Simulation summary

Crystal  Case  Theory  Remark  Result
amorphous HfO2 with a surface F density of 6.7 nm⁻²  reaction [C6H6N]H* + Ru(EtCp)2 → [C6H6N]Ru(EtCp)* + EtCpH (Ru(EtCp)2 = bis(ethylcyclopentadienyl)ruthenium) at a full inhibitor layer of aniline (bound by aniline → aniline*; 3.3 per nm²), 1.19 nm² cell  r2SCAN+rVV10  not checked against measurements; a higher saddle may lie on the way; a spectator ligand has slipped on or left its metal; one patch of a glass that a learned potential made; the slab has a lower form  E_TS relative to the separated reactants 3.62 eV; transition-state energy relative to the adsorbed state 4.47 eV
Cu (111), bare  reaction C6H5S* + H2 → PhSH + H* at a full inhibitor layer of benzenethiol (bound by PhSH → C6H5S* + ½ H2; 5.4 per nm²), 1.48 nm² cell  RPBE//r2SCAN+rVV10  r2SCAN+rVV10 missed its lab check on layers' densities and losses; a higher saddle may lie on the way  E_TS relative to the separated reactants 1.21 eV; largest local barrier along the path, from an on-path minimum 0.53 eV
Ru (0001), bare  reaction [C8H17O3P]H* + HfCp(NMe2)3 → [C8H17O3P]Hf(C5H5)(NMe2)2* + HNMe2 (HfCp(NMe2)3 = (cyclopentadienyl)tris(dimethylamido)hafnium) at a full inhibitor layer of octylphosphonic acid (bound by OctPO3H2 → PC8H18O3* + ½ H2; 5.7 per nm²), less one molecule per cell,, 1.57 nm² cell  r2SCAN+rVV10  not checked against measurements; from a constrained structure, not a true saddle; the reference layer relaxed to a lower form  E_TS relative to the separated reactants 5.92 eV; transition-state energy relative to the adsorbed state 6.66 eV
amorphous SiO2 with 4.1 OH per nm²  reaction O-H* + LaCp3 → O-La(C5H5)2* + CpH (LaCp3 = tris(cyclopentadienyl)lanthanum) at a full inhibitor layer of (dimethylamino)trimethylsilane (bound by SiMe3(NMe2) + H* → SiC3H9* + C2H7N; 2.8 per nm²), less one molecule per cell,, 1.45 nm² cell  rev-vdW-DF2//r2SCAN+rVV10  not checked against measurements; one patch of a glass that a learned potential made; the slab has a lower form  E_TS relative to the separated reactants -0.12 eV; transition-state energy relative to the adsorbed state 0.71 eV; shift of the transition-state energy by the inhibitor, inhibited less uninhibited surface, each at its best site 0.61 eV; energy of the adsorbed products relative to the separated reactants -0.52 eV; reaction energy to the fully separated products, referenced to the separated reactants -0.33 eV
W (110), bare  reaction MoCl5 → MoCl4* + Cl* at a full inhibitor layer of phenylphosphonic acid (bound by PhPO3H2 → PC6H6O3* + ½ H2; 2.0 per nm²), 1.48 nm² cell  optB88-vdW//r2SCAN+rVV10  not checked against measurements; from a constrained structure, not a true saddle  E_TS relative to the separated reactants 0.43 eV; shift of the transition-state energy by the inhibitor, inhibited less uninhibited surface, each at its best site 6.43 eV
clean TiN(100) surface  reaction [C5H7N2]* + Ru(tmm)(CO)3 → [C5H7N2]Ru(tmm)(CO)2* + CO (Ru(tmm)(CO)3 = tricarbonyl(trimethylenemethane)ruthenium) at a full inhibitor layer of 1,3-dimethylimidazol-2-ylidene (bound by IMe → C5H7N2* + ½ H2; 3.4 per nm²), less one molecule per cell,, 1.78 nm² cell  r2SCAN+rVV10  not checked against measurements; from a constrained structure, not a true saddle  E_TS relative to the separated reactants 3.01 eV; transition-state energy relative to the adsorbed state 3.84 eV